DFT results

Within DFT (r2SCAN), the Mo (bcc) grain boundary (Σ3, twist, (110) plane) with H solute (solute in its most stable interstitial site, area per solute 0.84 nm²) (remark: this method missed its lab check) is found to have a solute trapping energy relative to an interstitial site in bulk Mo, negative if trapped of -0.56 eV.